With GGA-PBEsol, we obtain for Li2TlSbBr6 (space group R-3) a directionally averaged hole effective mass (harmonic mean) of 0.573 m_e, a Voigt–Reuss–Hill shear modulus of 7.86 GPa, an isotropic Young's modulus in the Voigt–Reuss–Hill (VRH) scheme of 20.05 GPa, an elastic stiffness coefficient c11 of 30.39 GPa and an elastic stiffness coefficient c12 of 10.12 GPa.
Calculations on Ba₂AlIn₃O₈ (space group P3, No. 143) with MACE-MPA-0 (machine-learned potential) yield a heat of formation of -2.2 eV per atom.
Calculations on CaTiV₂O₈ (space group I-4m2, No. 119) (on the lattice of CaZrV2O8) with r²SCAN (remark: without LO-TO splitting) yield an ω_max(Γ) of 890 cm⁻¹.
With TM, we obtain for EuGe2-type barium disilicide (at 2 GPa) (remark: doubtful) an average v_F of 5.834 10⁵ m/s.